Crystal	Space group	Method	Mean free path at which the normalized cumulative κph reaches 0.5 at 600 K in r²SCAN+U BTE calculations [nm]	Γ_4ph/Γ_total of heat-carrying phonons at 600 K (r2SCAN+U, BTE) [%]
YCrGeO5	Pbam, no. 55	r²SCAN+U	20.8	9.0
MgVO3	Cmcm	r²SCAN+U	18.7	31.8